Relaxed structures from a DFT study of these cases:
- trimethylaluminium adsorbed on a full inhibitor layer of butanethiol (bound by BuSH → C4H9S* + ½ H2; 6.1 per nm²) on bare W(110)
- the reaction [C4H9S]* + AlMe3 → Me* + [C4H9S]AlMe2 (AlMe3 = trimethylaluminium) at a full inhibitor layer of butanethiol (bound by BuSH → C4H9S* + ½ H2; 6.1 per nm²) on bare W(110)
- the reaction AlMe3 → C3H8Al* + H* (by C-H scission; AlMe3 = trimethylaluminium) at a full inhibitor layer of butanethiol (bound by BuSH → C4H9S* + ½ H2; 6.1 per nm²) on bare W(110)
- the reaction AlMe3 → AlMe2* + Me* (AlMe3 = trimethylaluminium) at a full inhibitor layer of butanethiol (bound by BuSH → C4H9S* + ½ H2; 6.1 per nm²) on bare W(110)
- trimethylaluminium adsorbed on a full inhibitor layer of butanethiol (bound by BuSH → C4H9S* + ½ H2; 6.1 per nm²), less one molecule per cell, on bare W(110)
- the reaction AlMe3 → C3H8Al* + H* (by C-H scission; AlMe3 = trimethylaluminium) at a full inhibitor layer of butanethiol (bound by BuSH → C4H9S* + ½ H2; 6.1 per nm²), less one molecule per cell, on bare W(110)
- the reaction AlMe3 → AlMe2* + Me* (AlMe3 = trimethylaluminium) at a full inhibitor layer of butanethiol (bound by BuSH → C4H9S* + ½ H2; 6.1 per nm²), less one molecule per cell, on bare W(110)
- the reaction [C4H9S]* + AlMe3 → Me* + [C4H9S]AlMe2* (AlMe3 = trimethylaluminium) at a full inhibitor layer of butanethiol (bound by BuSH → C4H9S* + ½ H2; 6.1 per nm²), less one molecule per cell, on bare W(110)

They can include metastable forms and reference structures, such as a clean host or a free molecule. Learned potentials proposed many of the starting structures, and made any amorphous part.

A slab (AlC35H81S8W84), relaxed in r2SCAN+rVV10 with the first 42 atoms held:
209
Lattice="12.9382 0 0 -5.9863 11.47 0 0 0 30" pbc="T T F"
W 3.862 0.273 6
W 11.586 0.819 6
W 6.373 1.365 6
W 1.159 1.912 6
W 8.883 2.458 6
W 3.669 3.004 6
W -1.545 3.55 6
W 6.179 4.096 6
W 0.965 4.643 6
W 8.69 5.189 6
W 3.476 5.735 6
W -1.738 6.281 6
W 5.986 6.827 6
W 0.772 7.374 6
W 8.497 7.92 6
W 3.283 8.466 6
W -1.931 9.012 6
W 5.793 9.558 6
W 0.579 10.104 6
W -4.635 10.651 6
W 3.09 11.197 6
W 0 0 8.235
W 7.724 0.546 8.235
W 2.51 1.092 8.235
W 10.235 1.639 8.235
W 5.021 2.185 8.235
W -0.193 2.731 8.235
W 7.531 3.277 8.235
W 2.317 3.823 8.235
W 10.042 4.37 8.235
W 4.828 4.916 8.235
W -0.386 5.462 8.235
W 7.338 6.008 8.235
W 2.124 6.554 8.235
W -3.09 7.101 8.235
W 4.635 7.647 8.235
W -0.579 8.193 8.235
W 7.145 8.739 8.235
W 1.931 9.285 8.235
W -3.283 9.832 8.235
W 4.441 10.378 8.235
W -0.772 10.924 8.235
W -4.613 10.635 10.444
W 3.878 0.291 10.476
W 11.587 0.817 10.46
W 6.374 1.376 10.472
W 1.153 1.893 10.488
W 8.852 2.468 10.454
W 3.648 3.023 10.458
W -1.527 3.557 10.474
W 6.151 4.089 10.478
W 0.947 4.645 10.507
W 8.69 5.183 10.464
W 3.474 5.749 10.493
W -1.745 6.282 10.472
W 5.987 6.821 10.452
W 0.77 7.356 10.472
W 8.494 7.914 10.45
W 3.286 8.467 10.473
W -1.924 8.995 10.457
W 5.806 9.565 10.486
W 0.581 10.122 10.471
W 3.11 11.189 10.461
W 2.533 1.085 12.616
W 10.203 1.716 12.552
W 2.33 3.779 12.632
W 7.321 6.015 12.622
W 7.149 8.737 12.618
W 1.912 9.251 12.622
W -3.297 9.802 12.629
W -0.813 10.85 12.643
W 7.783 0.548 12.708
W 5.048 2.175 12.739
W -0.234 2.689 12.748
W 7.571 3.314 12.699
W 10.003 4.399 12.673
W 4.84 4.907 12.65
W -0.387 5.407 12.709
W -3.086 7.109 12.665
W 4.659 7.649 12.683
W -0.569 8.163 12.666
W 4.442 10.439 12.736
W -5.924 11.409 12.714
W 2.155 6.602 12.787
H 0.206 9.477 13.741
C 2.601 10.487 14.233
S 6.082 0.799 14.403
S 11.516 0.858 14.354
S 3.925 3.545 14.504
S 6.331 7.246 14.478
S -4.203 11.098 14.517
S -1.625 7.147 14.635
H 3.676 10.601 14.61
S 0.162 4.042 14.724
S 8.897 3.554 14.751
H 1.395 5.884 14.769
Al 3.135 8.251 14.819
H 2.088 10.696 15.177
C 1.924 6.693 15.291
H 8.077 8.527 15.561
H -2.184 9.255 15.728
H 6.48 9.294 15.718
H 3.429 0.925 15.751
H 1.828 1.685 15.823
H 7.492 5.205 15.839
H 4.497 5.549 15.787
H 1.115 7.222 15.81
C 7.029 8.358 15.824
C 2.368 0.739 15.932
H 5.677 4.249 15.995
C 4.61 4.482 15.984
H -1.645 4.905 16.037
H 9.202 5.595 16.031
H 2.542 6.173 16.027
C -1.553 8.41 16.016
H -0.516 8.753 16.049
H 11.284 3.142 16.089
C 8.467 4.787 16.082
C 11.781 0.63 16.185
C 6.372 1.278 16.17
H 7.433 1.541 16.177
C -1.017 4.021 16.155
H 6.257 11.115 16.245
H 5.79 2.189 16.304
H -0.412 1.379 16.462
H 9.78 0.016 16.691
C 3.623 8.766 16.681
H 4.507 9.395 16.804
C 10.54 0.717 17.046
H 10.096 1.713 16.979
H 2.776 9.306 17.126
H 0.69 10.846 17.146
H -0.982 11.378 17.128
C 2.102 0.035 17.246
C 6.035 0.26 17.239
C 3.897 4.032 17.242
H 2.835 4.296 17.175
H 7.486 6.84 17.235
C 6.862 7.728 17.188
H 3.929 2.939 17.307
H 5.828 7.396 17.314
H -3.046 7.581 17.323
C -1.962 7.754 17.322
H 3.765 7.87 17.292
H -3.321 10.567 17.271
H -4.936 11.216 17.294
H 7.71 3.301 17.44
C -0.205 4.083 17.437
C 8.488 4.073 17.429
H 0.406 4.995 17.426
H -1.495 6.763 17.386
H 0.509 3.249 17.465
H 9.439 3.543 17.53
H 6.769 9.65 18.131
C 7.23 8.678 18.323
H 8.309 8.859 18.319
H 1.936 1.843 18.404
H 4.506 5.725 18.426
C 10.906 0.383 18.493
C 2.429 0.868 18.481
H 3.502 1.076 18.513
C 4.511 4.632 18.502
C -1.554 8.561 18.548
H -0.464 8.675 18.543
H -1.959 9.574 18.472
H 5.308 10.831 18.531
C 6.242 0.918 18.605
H 7.262 1.307 18.646
H 5.565 4.335 18.555
H 7.326 5.449 18.604
H 9.043 5.775 18.634
H 5.589 1.797 18.677
H 11.273 3.141 18.702
C -1.064 4.055 18.695
H -1.779 4.884 18.663
C 8.303 4.967 18.652
H 11.725 1.035 18.82
H 2.952 11.272 19.162
H 9.317 1.505 19.449
C 9.732 0.495 19.45
H 2.739 4.487 19.74
H 5.703 8.028 19.714
C 6.786 8.184 19.694
H 0.642 10.579 19.741
H 0.918 0.013 19.781
C 6.002 0.003 19.797
C 1.998 0.178 19.771
C 3.792 4.199 19.772
H -1.024 11.144 19.846
H 3.832 3.114 19.898
H -3.092 7.847 19.905
C -2.003 7.93 19.859
H -3.509 10.671 19.879
H 0.46 3.295 20.038
H 7.657 3.406 20.012
C -0.241 4.132 19.973
C 8.405 4.203 19.965
H 0.344 5.055 20.005
H -1.592 6.923 19.971
H 7.262 7.236 19.953
H 9.388 3.744 20.086
H 10.029 0.256 20.473
H 7.036 8.905 20.475
H 2.255 0.775 20.649
H 6.235 0.516 20.733
H 4.238 4.655 20.659
H -1.677 8.519 20.72
H 8.239 4.862 20.821
H -0.874 4.108 20.863

A slab (AlC35H81S8W84), relaxed in r2SCAN+rVV10 with the first 42 atoms held:
209
Lattice="12.9382 0 0 -5.9863 11.47 0 0 0 30" pbc="T T F"
W 3.862 0.273 6
W 11.586 0.819 6
W 6.373 1.365 6
W 1.159 1.912 6
W 8.883 2.458 6
W 3.669 3.004 6
W -1.545 3.55 6
W 6.179 4.096 6
W 0.965 4.643 6
W 8.69 5.189 6
W 3.476 5.735 6
W -1.738 6.281 6
W 5.986 6.827 6
W 0.772 7.374 6
W 8.497 7.92 6
W 3.283 8.466 6
W -1.931 9.012 6
W 5.793 9.558 6
W 0.579 10.104 6
W -4.635 10.651 6
W 3.09 11.197 6
W 0 0 8.235
W 7.724 0.546 8.235
W 2.51 1.092 8.235
W 10.235 1.639 8.235
W 5.021 2.185 8.235
W -0.193 2.731 8.235
W 7.531 3.277 8.235
W 2.317 3.823 8.235
W 10.042 4.37 8.235
W 4.828 4.916 8.235
W -0.386 5.462 8.235
W 7.338 6.008 8.235
W 2.124 6.554 8.235
W -3.09 7.101 8.235
W 4.635 7.647 8.235
W -0.579 8.193 8.235
W 7.145 8.739 8.235
W 1.931 9.285 8.235
W -3.283 9.832 8.235
W 4.441 10.378 8.235
W -0.772 10.924 8.235
W 8.494 7.914 10.448
W -4.613 10.634 10.44
W 3.878 0.289 10.473
W 11.586 0.815 10.463
W 6.375 1.377 10.465
W 1.153 1.892 10.484
W 8.854 2.47 10.452
W 3.649 3.02 10.453
W -1.521 3.563 10.481
W 6.15 4.09 10.476
W 0.948 4.644 10.51
W 8.689 5.183 10.46
W 3.474 5.751 10.496
W -1.744 6.278 10.474
W 5.985 6.824 10.459
W 0.764 7.351 10.479
W 3.289 8.467 10.481
W -1.925 8.996 10.453
W 5.804 9.564 10.486
W 0.583 10.126 10.466
W 3.11 11.189 10.462
W 2.533 1.081 12.615
W 10.202 1.727 12.552
W 2.334 3.766 12.618
W 4.835 4.905 12.646
W 7.314 6.012 12.623
W -3.095 7.105 12.65
W -0.569 8.17 12.644
W 7.149 8.738 12.622
W 1.902 9.24 12.626
W -3.296 9.8 12.629
W -0.814 10.85 12.642
W 7.782 0.553 12.698
W 5.052 2.168 12.728
W -0.233 2.687 12.742
W 7.568 3.32 12.699
W 9.997 4.395 12.673
W 4.652 7.658 12.709
W -5.92 11.403 12.704
W -0.387 5.419 12.775
W 2.16 6.58 12.812
W 4.435 10.446 12.763
H 0.204 9.484 13.733
C 2.599 10.521 14.192
S 11.491 0.795 14.339
S 6.089 0.802 14.398
S 3.927 3.499 14.498
S 6.375 7.269 14.479
S -4.185 11.091 14.518
S -1.57 7.016 14.566
H 3.692 10.543 14.582
S 0.17 3.985 14.735
S 8.89 3.573 14.754
Al 3 8.217 14.814
H 1.951 5.387 14.948
C 2.035 6.427 15.248
H 2.126 10.742 15.151
H 4.587 5.529 15.716
H 1.083 6.691 15.717
H -1.854 9.115 15.732
H 7.19 9.244 15.671
H 3.497 0.824 15.77
H 7.578 5.345 15.796
H 1.926 1.642 15.873
H 5.727 4.198 15.945
C 4.667 4.465 15.941
H 8.216 7.819 15.885
C 7.184 8.179 15.912
H -0.201 8.5 15.926
C 2.431 0.675 15.955
H 11.262 3.071 16.037
H 9.312 5.577 16.042
H 2.797 6.384 16.033
C -1.258 8.23 15.975
C 11.782 0.485 16.149
H -1.599 4.829 16.113
C 8.505 4.84 16.066
C 6.329 1.312 16.159
H 7.339 1.73 16.151
C -1.004 3.916 16.167
H 6.153 10.923 16.164
H 5.616 2.121 16.31
H -0.331 1.149 16.413
H 9.738 0.093 16.713
C 3.126 8.798 16.716
H 3.8 9.627 16.929
H 2.117 9.12 17.009
C 10.597 0.668 17.069
H 10.273 1.711 17.083
H 2.88 4.297 17.113
H 0.891 10.905 17.078
C 6.16 0.249 17.222
C 3.947 4.073 17.215
C 6.474 7.876 17.211
H 5.466 8.291 17.175
H -0.823 11.27 17.161
H 6.351 6.793 17.313
H -2.695 7.373 17.319
C -1.621 7.598 17.302
H -3.334 10.453 17.256
H -4.904 11.212 17.331
C -3.835 11.429 17.26
H 0.452 2.972 17.447
H 4.012 2.987 17.353
H 7.522 3.515 17.448
C 8.42 4.143 17.416
H -1.101 6.638 17.402
H 3.387 7.976 17.389
H 9.268 3.457 17.521
C -0.196 3.858 17.452
H 0.485 4.719 17.484
H 4.378 5.854 18.344
H 7.326 9.512 18.317
C 4.509 4.771 18.449
C 7.201 8.433 18.433
H -1.759 9.448 18.389
H 5.356 10.643 18.418
C 10.996 0.21 18.472
C 2.569 0.753 18.495
H 3.65 0.922 18.475
H 2.11 1.747 18.459
H 5.59 4.598 18.501
H 7.553 5.764 18.529
H 8.214 8.018 18.48
C -1.259 8.48 18.491
H -0.184 8.691 18.459
C 6.382 0.897 18.592
H 7.392 1.317 18.614
C 8.407 5.089 18.609
H 9.298 5.724 18.578
H 5.705 1.755 18.694
H 11.201 2.989 18.679
C -1.06 3.848 18.709
H -1.7 4.736 18.712
H 11.858 0.801 18.808
H 3.043 11.149 19.181
C 9.867 0.31 19.484
H 9.501 1.336 19.572
C 3.849 4.292 19.735
H 2.769 4.45 19.699
C 6.453 8.144 19.729
H 5.445 8.569 19.699
H 0.847 10.544 19.681
C 2.178 0.052 19.79
C -1.625 7.85 19.828
H -3.374 10.52 19.845
H -0.827 11.07 19.832
C 0.204 11.423 19.77
H 4.018 3.222 19.886
C 8.346 4.351 19.94
H 6.347 7.069 19.895
H -2.702 7.67 19.896
H -4.894 11.409 19.861
H 0.406 2.917 20.011
H 7.456 3.716 19.996
C -0.237 3.802 19.988
H -1.122 6.889 19.959
H 9.219 3.706 20.07
H 0.41 4.68 20.068
H 4.205 11.454 20.475
H 4.238 4.819 20.608
H 6.971 8.567 20.593
H 6.432 0.45 20.712
H 2.514 0.612 20.666
H -1.341 8.492 20.664
H 8.316 5.044 20.783
H -0.874 3.777 20.875

A slab (C32H72S8W84), relaxed in r2SCAN+rVV10 with the first 42 atoms held:
196
Lattice="12.9382 0 0 -5.9863 11.47 0 0 0 27.5" pbc="T T F"
W 3.862 0.273 6
W 11.586 0.819 6
W 6.373 1.365 6
W 1.159 1.912 6
W 8.883 2.458 6
W 3.669 3.004 6
W -1.545 3.55 6
W 6.179 4.096 6
W 0.965 4.643 6
W 8.69 5.189 6
W 3.476 5.735 6
W -1.738 6.281 6
W 5.986 6.827 6
W 0.772 7.374 6
W 8.497 7.92 6
W 3.283 8.466 6
W -1.931 9.012 6
W 5.793 9.558 6
W 0.579 10.104 6
W -4.635 10.651 6
W 3.09 11.197 6
W 0 0 8.235
W 7.724 0.546 8.235
W 2.51 1.092 8.235
W 10.235 1.639 8.235
W 5.021 2.185 8.235
W -0.193 2.731 8.235
W 7.531 3.277 8.235
W 2.317 3.823 8.235
W 10.042 4.37 8.235
W 4.828 4.916 8.235
W -0.386 5.462 8.235
W 7.338 6.008 8.235
W 2.124 6.554 8.235
W -3.09 7.101 8.235
W 4.635 7.647 8.235
W -0.579 8.193 8.235
W 7.145 8.739 8.235
W 1.931 9.285 8.235
W -3.283 9.832 8.235
W 4.441 10.378 8.235
W -0.772 10.924 8.235
W 3.862 0.272 10.456
W 11.591 0.837 10.477
W 6.381 1.353 10.46
W 1.158 1.908 10.523
W 8.866 2.469 10.451
W 3.682 2.99 10.452
W -1.538 3.548 10.483
W 6.173 4.098 10.466
W 0.951 4.627 10.483
W 8.689 5.189 10.466
W 3.464 5.726 10.501
W -1.757 6.29 10.451
W 5.981 6.822 10.471
W 0.785 7.368 10.483
W 8.482 7.92 10.461
W 3.272 8.454 10.453
W -1.919 9.003 10.456
W 5.787 9.566 10.495
W 0.577 10.092 10.477
W -4.632 10.643 10.462
W 3.091 11.188 10.473
W 7.754 0.551 12.626
W 2.542 1.059 12.637
W 10.2 1.609 12.599
W 5.044 2.162 12.63
W 4.838 4.914 12.643
W -0.454 5.454 12.618
W 2.129 6.59 12.641
W 7.129 8.73 12.637
W -3.272 9.808 12.616
W 4.437 10.35 12.607
W 7.545 3.272 12.675
W 2.379 3.744 12.743
W 10.022 4.398 12.656
W 7.326 6.02 12.652
W -3.089 7.103 12.667
W 4.593 7.619 12.689
W -0.58 8.191 12.678
W 1.917 9.252 12.696
W -0.767 10.918 12.665
W -0.194 2.709 12.753
W -5.947 11.424 12.775
S 0.753 4.404 14.385
S 11.66 1.204 14.457
S 4.147 3.423 14.516
S 6.228 7.303 14.481
S 0.845 10.612 14.48
S -4.236 10.944 14.526
S 8.943 3.508 14.707
S -1.665 7.269 14.691
H 7.117 1.232 15.671
H 2.118 1.609 15.673
H 7.97 5.514 15.744
H -2.222 9.441 15.667
H 6.432 9.383 15.7
H 3.516 0.528 15.81
H 5.897 4.52 15.756
C 7.356 0.199 15.941
C 2.426 0.583 15.891
H 4.363 5.387 15.932
C 6.727 8.359 15.947
H 8.442 0.09 15.993
H -1.48 2.964 16.021
C 4.833 4.401 15.969
C 8.759 4.812 16.025
H 9.706 5.358 16.034
H 7.818 8.304 15.989
C -1.707 8.553 16.041
C 11.874 1.961 16.138
C 1.309 4.583 16.148
H 2.215 5.186 16.077
H -0.655 8.811 16.191
H 0.013 2.028 16.304
H 1.593 3.569 16.439
H 0.174 6.247 16.879
H -0.662 4.711 17.021
H 10.101 1.2 17.068
C 0.319 5.189 17.115
H 4.973 7.885 17.084
H -0.412 11.292 17.078
H 0.806 0.076 17.212
C 1.901 0.073 17.22
H 11.492 0.137 17.216
C 11.182 1.188 17.24
C 6.062 7.852 17.208
H -3.405 7.979 17.245
C 0.675 11.221 17.21
H 5.147 2.735 17.282
H 3.512 3.355 17.297
C 4.561 3.663 17.263
C -2.311 8.001 17.321
H -3.795 10.493 17.341
H 7.491 3.697 17.361
C 8.502 4.122 17.355
H 6.325 6.799 17.361
H -2.001 6.958 17.449
H 0.895 10.163 17.395
H 9.179 3.264 17.451
H 6.855 1.628 18.248
H 2.06 1.926 18.295
H 6.161 9.705 18.296
C 7.092 0.573 18.421
C 2.405 0.891 18.404
H 3.5 0.941 18.372
C 6.469 8.662 18.435
H -2.082 9.855 18.407
H 8.181 0.522 18.509
C 4.863 4.501 18.501
H 5.915 4.802 18.496
C 0.844 5.019 18.541
H 4.286 5.431 18.451
H 9.717 5.436 18.53
H 8.038 5.905 18.488
H 7.562 8.681 18.504
C 11.514 1.798 18.601
H 11.166 2.838 18.623
C 8.7 5.034 18.561
H 1.839 5.475 18.615
C -1.883 8.789 18.557
H -0.334 1.846 18.707
H 0.985 3.95 18.739
H -0.794 8.713 18.659
H -0.191 6.691 19.442
H -1.07 5.165 19.545
C -0.075 5.617 19.593
C 6.448 0.101 19.718
H 5.358 0.161 19.663
C 1.949 0.336 19.747
H 9.83 1.036 19.738
H 4.786 8.1 19.684
C 5.878 8.113 19.727
H 0.859 0.269 19.797
C 10.921 1.028 19.772
H 3.479 3.502 19.838
C 4.541 3.759 19.791
C -2.558 8.31 19.835
H -3.642 8.437 19.781
H 5.257 11.453 19.759
H 5.106 2.825 19.859
C 8.477 4.315 19.885
H 6.213 7.087 19.903
H 0.722 10.531 19.928
H -3.642 10.802 19.909
H 9.173 3.479 19.994
H 7.465 3.906 19.95
H -2.367 7.249 20.009
H 6.772 0.705 20.569
H 2.285 0.965 20.574
H 0.313 5.46 20.601
H 6.173 8.712 20.591
H 11.226 1.46 20.728
H 4.78 4.36 20.671
H 8.622 4.984 20.737
H -2.201 8.861 20.709

A slab (AlC35H81S8W84), relaxed in r2SCAN+rVV10 with the first 42 atoms held:
209
Lattice="12.9382 0 0 -5.9863 11.47 0 0 0 30" pbc="T T F"
W 3.862 0.273 6
W 11.586 0.819 6
W 6.373 1.365 6
W 1.159 1.912 6
W 8.883 2.458 6
W 3.669 3.004 6
W -1.545 3.55 6
W 6.179 4.096 6
W 0.965 4.643 6
W 8.69 5.189 6
W 3.476 5.735 6
W -1.738 6.281 6
W 5.986 6.827 6
W 0.772 7.374 6
W 8.497 7.92 6
W 3.283 8.466 6
W -1.931 9.012 6
W 5.793 9.558 6
W 0.579 10.104 6
W -4.635 10.651 6
W 3.09 11.197 6
W 0 0 8.235
W 7.724 0.546 8.235
W 2.51 1.092 8.235
W 10.235 1.639 8.235
W 5.021 2.185 8.235
W -0.193 2.731 8.235
W 7.531 3.277 8.235
W 2.317 3.823 8.235
W 10.042 4.37 8.235
W 4.828 4.916 8.235
W -0.386 5.462 8.235
W 7.338 6.008 8.235
W 2.124 6.554 8.235
W -3.09 7.101 8.235
W 4.635 7.647 8.235
W -0.579 8.193 8.235
W 7.145 8.739 8.235
W 1.931 9.285 8.235
W -3.283 9.832 8.235
W 4.441 10.378 8.235
W -0.772 10.924 8.235
W -1.76 6.287 10.448
W 3.86 0.274 10.462
W 11.573 0.825 10.497
W 6.375 1.361 10.457
W 1.159 1.918 10.505
W 8.869 2.449 10.486
W 3.673 2.999 10.464
W -1.549 3.542 10.477
W 6.181 4.095 10.46
W 0.956 4.652 10.472
W 8.697 5.176 10.459
W 3.46 5.711 10.495
W 5.982 6.816 10.46
W 0.779 7.371 10.482
W 8.493 7.916 10.459
W 3.275 8.454 10.474
W -1.92 9.009 10.46
W 5.8 9.567 10.468
W 0.578 10.114 10.46
W -4.634 10.649 10.459
W 3.09 11.195 10.474
W 2.53 1.077 12.627
W 5.04 2.173 12.608
W 4.847 4.89 12.635
W -0.447 5.439 12.613
W 7.353 6.009 12.633
W 4.652 7.573 12.614
W -0.613 8.224 12.644
W 7.17 8.729 12.603
W -3.283 9.818 12.622
W 7.717 0.547 12.706
W 10.209 1.578 12.702
W -0.182 2.776 12.672
W 7.545 3.29 12.683
W 10.034 4.394 12.666
W 2.093 6.567 12.74
W -3.082 7.102 12.686
W 1.947 9.229 12.665
W 4.451 10.302 12.687
W -0.757 10.923 12.675
W -5.968 11.45 12.723
W 2.348 3.786 12.769
S 11.867 1.524 14.484
S 4.067 3.427 14.496
S 0.897 4.838 14.513
S 6.339 7.268 14.453
S -4.288 10.992 14.501
C 1.993 8.172 14.613
H 5.842 9.865 14.57
S 8.93 3.528 14.722
H 2.279 7.065 14.67
S -1.68 7.356 14.721
Al 3.048 11.062 14.842
S 0.46 11.267 14.762
C 4.885 10.1 15.032
H 1.062 8.252 15.177
H 2.813 8.536 15.239
H 1.946 1.679 15.637
H 4.566 9.221 15.59
H 5.428 1.808 15.674
H 4.272 5.508 15.741
H 7.954 5.543 15.666
H -2.538 9.43 15.707
H 5.148 10.893 15.736
H 3.376 0.648 15.842
C 2.286 0.669 15.879
H -1.401 3.358 15.94
H 7.12 9.1 15.885
H 5.679 4.448 15.961
C 4.587 4.483 15.958
C 8.715 4.847 16.017
H 0.645 6.644 16.046
C 7.052 8.022 16.028
C -1.829 8.669 16.037
C 6.174 1.113 16.053
H 7.125 1.647 16.123
C -0.981 2.369 16.134
H 9.67 5.38 16.06
H 8.064 7.616 16.079
H -0.84 9.132 16.09
C 1.098 5.671 16.213
H 0.084 2.464 16.347
H 2.172 5.795 16.363
C 2.784 10.852 16.821
H 10.156 1.539 16.915
H 5.14 7.815 16.994
H 2.122 9.991 16.968
H 0.624 0.045 17.073
H 2.883 3.892 17.119
C 1.71 0.139 17.179
C 11.206 1.62 17.209
C 3.972 3.917 17.221
H -0.642 4.923 17.217
C 6.201 7.667 17.229
H 8.315 0.222 17.341
H 11.582 0.594 17.284
H 4.277 2.873 17.332
H -3.909 10.59 17.346
H 3.723 10.629 17.333
H 4.695 0.315 17.405
C 5.776 0.48 17.381
H 7.307 3.927 17.369
C 8.363 4.222 17.358
C 0.434 5.013 17.397
H -3.285 7.834 17.393
C -2.21 8.043 17.37
H 8.926 3.291 17.49
H 6.312 6.602 17.458
H -1.719 7.066 17.469
H 0.238 10.957 17.463
H 0.813 4.002 17.569
H 1.601 2.006 18.242
H 6.357 9.566 18.21
C 2.023 1.006 18.394
H 4.021 5.743 18.357
H 8.143 6.102 18.4
C 6.556 8.513 18.448
H -2.239 9.914 18.446
H 3.104 1.153 18.477
H 10.906 3.283 18.55
C 4.352 4.705 18.47
H 5.444 4.75 18.55
C 8.658 5.146 18.538
H 9.727 5.388 18.534
H 0.276 6.864 18.49
C 6.201 1.295 18.601
H 7.282 1.461 18.558
H 5.755 2.293 18.568
C 11.308 2.265 18.587
H 7.634 8.448 18.64
C -1.829 8.907 18.569
H -0.741 9.034 18.585
C 0.669 5.855 18.654
H 1.746 5.974 18.811
H -0.578 2.365 18.868
H 9.507 1.366 19.397
H 4.703 8.19 19.522
H 0.406 0.246 19.625
C 10.569 1.449 19.64
C 1.486 0.403 19.684
H 10.964 0.431 19.693
H 2.682 4.019 19.674
C 3.769 4.104 19.743
C 5.78 8.104 19.691
H -1.05 5.142 19.774
C 5.844 0.607 19.911
H 4.162 3.1 19.922
H 7.2 4.321 19.922
C 8.271 4.54 19.88
C 0.031 5.246 19.896
H -3.391 8.224 19.913
C -2.302 8.32 19.892
H -4.039 10.902 19.881
H 4.766 0.438 19.993
H 5.992 7.066 19.961
H 0.346 11.101 19.979
H 8.8 3.601 20.053
H 0.43 4.248 20.097
H -1.886 7.322 20.05
H 1.685 1.049 20.543
H 6.034 8.731 20.548
H 10.658 1.897 20.632
H 4.002 4.716 20.617
H 8.505 5.216 20.706
H -2.005 8.944 20.737
H 6.155 1.2 20.774
H 0.212 5.862 20.778
